Crystal & System & Method & Remark & Result \\
\hline
low-cristobalite SiO₂(101) carrying 4.9 single silanol (≡Si–OH) sites per nm² & etch step (*O)SiF2(CH3) + HF(g) + H2O(g) → *OH + H2O(g) + SiF3(CH3)(g) (HF breaking the last Si-O back bond, with H2O as the proton's relay), simulation box with 1.63 nm² in-plane area & r2SCAN+rVV10 & this method missed its lab check on barriers & E_act (adsorbed reactants → TS) 0.87 eV; ΔE‡ measured from the separated reactants -0.58 eV; E(TS) − E(adsorbed products) 0.57 eV; effective activation energy Ea,eff (largest rise from any state to any subsequent state, desorption included) 1.40 eV \\
H-Ge(100) surface (2×1, 1 H on each dimer atom) & etch step (*Ge)GeI3 → *GeI + GeI2(g) (GeI2 leaving; once the site has reacted with 2 HI), simulation box with 1.28 nm² in-plane area & HSE06-D3(BJ)//r2SCAN+rVV10 & r2SCAN+rVV10 missed its lab check on barriers & energy barrier 0.57 eV; effective activation energy Ea,eff (largest rise from any state to any subsequent state, desorption included) 1.32 eV \\
Si(100)-(2×1) slab fully Cl-capped at the dimers, one Cl per dimer atom & etch step (*Si)2(*SiCl)SnCl + Cl(g) → Sn-Cl-Si, with the radical bridging the two atoms whose bond has parted (Cl• breaking the Sn-Si back bond, from the Sn side; Sn in place of the reacting Si atom), periodic surface cell, 1.18 nm² in area & rev-vdW-DF2//r2SCAN+rVV10 & r2SCAN+rVV10 missed its lab check on barriers; a barrierless path may exist; its electronic state is in doubt; other bonds change too; semilocal DFT tends to lower or remove radicals' barriers; the saddle may be that of another motion & forward activation barrier from an intermediate state 0.31 eV; reverse activation energy from an intermediate 1.25 eV; overall activation barrier (maximum energy increase from any state to a subsequent one) 0.31 eV \\
(0001) face of β-Si₃N₄ bearing 6.0 NH₂ and 6.0 NH per 100 Å² & reaction B-N-H* + BCl3 → B-N-BCl2* + HCl (next cycle's ligand exchange; following N-H* + BCl3 → N-BCl2* + HCl and then N-BCl2* + NH3 → N-BCl(NH2)* + HCl and then N-BCl(NH2)* + NH3 → N-B(NH2)2* + HCl; the grafted B is bonded to one NH of the surface), simulation box cross-sectional area: 1.50 nm2 & rev-vdW-DF2//r2SCAN+rVV10 & r2SCAN+rVV10 missed its lab check on barriers & E_act (adsorbed reactants → TS) 0.31 eV; E(TS) − E(separated reactants) -1.19 eV; E(TS) − E(adsorbed products) 0.24 eV; overall ΔE‡ including the desorption step (greatest rise from any state to any that follows it) 0.84 eV \\